Simulation summary

When Hf2TiS6 [C2/m] is calculated with r²SCAN+rVV10 and r²SCAN, the strongest IR peak position is 137 cm^-1, the intensity of the strongest infrared line is 2405 km/mol, the IR intensity summed over all modes is 7957 km/mol and the frequency of the highest polar LO mode is 363 cm^-1.